DFT results

HfNbNi2Si4 (hafnium niobium nickel silicide) [P4mm, #99]
functional: HSE03
remark: doubtful
maximum site-projected spin moment: 0.587 μB